| crystal | symmetry | case | functional | remark | result |
|---|---|---|---|---|---|
| diamond cubic silicon | - | Te-F pair (Te_Si–F_i), charge +1, C3v symmetry, local vibrational mode: the only one, mainly a stretch of Si-F | r2SCAN | - | Δω_harm (²⁸Si→³⁰Si, one Si at 1.70 Å from defect F) -7.0 1/cm |
| 4H-silicon carbide | - | B-C pair (B_Si–C_i), 4H polytype, charge +1, Cs symmetry, local vibrational mode: the 3rd highest of 5 | r2SCAN | - | ¹¹B→¹⁰B isotope shift of the harmonic frequency for the defect's B atom 26.5 1/cm |
| monoclinic hafnium oxide | P2_1/c | Sn-H pair (Sn_Hf–H_i), charge -1, C1 symmetry, local vibrational mode: the highest of 3 | r2SCAN | - | H→D isotope shift of the defect's harmonic vibrational frequency -408.4 1/cm; ν(H)/ν(D) (harmonic, H → D at the defect) 1.392 |
| alpha-quartz silica | P3_221 | C-Cu pair (C_Si–Cu_i), charge +1, C2 symmetry, local vibrational mode: the 2nd highest of 4, in a phonon gap | r2SCAN | its lab check passed, but had no case like this; the structure may be metastable in r2SCAN | harmonic isotopic shift Δν relative to ¹²C on ¹³C labeling of the defect's C atom -15.4 1/cm |